Ni4La2MgSb3 (space group P-4m2, no. 115), neutral point defect V_Sb (4-fold site), 30 atoms per supercell, pure elements as reference by LDA (remark: doubtful: it includes the strain energy of another functional's geometry) => formation energy 4.20 eV
CoPd5As (space group P4/mmm), neutral Co vacancy, 28-atom cell by r2SCAN => average nearest-neighbor outward relaxation at the defect site -0.003 angstrom, displacement d_max of the most displaced host atom 0.031 angstrom
Pd2TiZr (space group P4/mmm, no. 123) by HSEsol => calculated E_gap 0.00 eV
Co6Zr2B (space group Fm-3m, no. 225) by PBEsol => N(E) within ~0.4 eV of E_F 0.842 states/eV per atom, spin polarisation near the Fermi level -20.81 %, maximum atom-resolved spin moment 0.442 μB
Rh2Mn3Se8 (space group C2/m, no. 12) by HISS (remark: not the ground state) => maximum atom-resolved spin moment 4.628 μB
LuH2Br, neutral point defect V_H (10-fold site) in a sheet, 32 atoms per supercell, pure elements as reference by HSE06 (remark: doubtful: it includes the strain energy of another functional's geometry) => formation energy 1.20 eV
Cu3TiS4 (space group P-43m, no. 215) by SOGGA => N(E) within ~0.4 eV of E_F 0.688 states/eV per atom
Sc2PAs (space group R-3m, no. 166), point defect Sb_P, 1/13 substitution by r2SCAN+rVV10+SOC => ΔE_sub 1.59 eV
NbVMn2 (space group P4/mmm), (110) surface, 8.3 Å film by r2SCAN (remark: doubtful) => work function Φ 4.38 eV
PdAg3 (space group P63/mmc), (10-11) surface, 10.1 Å film by HISS => work function Φ 4.33 eV
Ir8Fe3 (space group C2/m, no. 12) by PBEsol => N(E) within ~0.4 eV of E_F 1.058 states/eV per atom, spin polarisation near the Fermi level 1.11 %, G_VRH 185.3 GPa, Young's modulus (Voigt–Reuss–Hill average) 460.7 GPa, maximum atom-resolved spin moment 2.342 μB, Poisson's ratio ν_H in the Hill approximation 0.243
Pd4La2Sb3As (space group P-4m2, no. 115) by PBEsol => N(E) within ~0.4 eV of E_F 0.383 states/eV per atom
BaAgSi (space group P213), (001) surface, 13.6 Å film by PET-MAD-S 1.6 (machine-learned potential) => surface energy γ 0.85 J m⁻²
NiY2F8(1 1 0) surface (space group C2/m, no. 12), t_film = 16.5 Å by HSE06 => magnetization M 0.18 μB/atom
Pd10Mn(0 0 1) surface (space group C2/m, no. 12), t_film = 5.9 Å by PBEsol+DMFT => calculated E_gap 0.00 eV
CdCu2GeSeTe3(0 1 0) surface (space group Cm, no. 8), t_film = 4.3 Å by HSE06 => surface energy γ 0.32 J m⁻²
RhSbS3, Sn substituting for Rh in a sheet, 1 in 8 by PBEsol => ΔE_sub 0.46 eV
Ca3SrGe2S8 (space group C2, no. 5) by r2SCAN => electron effective mass m* 0.62 m0
SnCaSr2Te4 (space group P2/m, no. 10), point defect Al_Sn, 1/4 substitution by rev-vdW-DF2 => net spin magnetic moment per cell 0.901 μB, maximum atom-resolved spin moment 0.162 μB
SnV(10-11) surface (space group P6/mmm, no. 191), t_film = 7.6 Å by HISS (remark: doubtful: it includes the strain energy of another functional's geometry) => surface energy γ 1.99 J m⁻²
rhombohedral sodium niobate (space group R3c, no. 161), point defect Cd_Na, 1/8 substitution by MS-PBEl (remark: doubtful: it includes the strain energy of another functional's geometry) => ΔE_sub 3.26 eV
CdRb2O2 (space group Pbcn, no. 60) by HSE06 => calculated E_g^dir 2.717 eV
AlCoRu (space group F-43m, no. 216), neutral point defect Al_Ru, simulation box of 24 atoms by HSE12s => N(E) within ~0.4 eV of E_F 0.417 states/eV per atom, spin polarisation near the Fermi level -23.87 %, net spin magnetic moment per cell 20.96 μB, maximum atom-resolved spin moment 2.287 μB
delta-Al3Ni2 (space group P-3m1, no. 164) by BEEF-vdW => atomic volume 14.0 A^3/atom